{"formula": "half-Heusler HfPdSn", "sg": "F-43m", "xc": "DFT (r2SCAN)", "remark": "without LO-TO splitting", "highest zone-center phonon [cm⁻¹]": 189}
{"formula": "filled skutterudite ThFe4P12", "xc": "DFT (r2SCAN)", "vibrational free energy (50 K) [meV/atom]": 58, "vibrational free energy (100 K) [meV/atom]": 57, "vibrational free energy (200 K) [meV/atom]": 50, "vibrational free energy (298 K) [meV/atom]": 35, "vibrational free energy (600 K) [meV/atom]": -51, "vibrational free energy (1000 K) [meV/atom]": -221}
{"formula": "MgAlO(PO4)", "sg": "P21/c", "case": "at 600 K", "xc": "DFT (r2SCAN)", "median free path (heat carriers) [nm]": 26, "median speed (heat carriers) [km/s]": 3.8, "median lifetime (heat carriers) [ps]": 5.6}
{"formula": "SrCoAs2O7", "sg": "P21/c", "case": "at 600 K", "xc": "r²SCAN+U", "lattice thermal conductivity (a) [W/(m K)]": 1.5, "lattice thermal conductivity (b) [W/(m K)]": 1.5, "lattice thermal conductivity (c) [W/(m K)]": 1.4}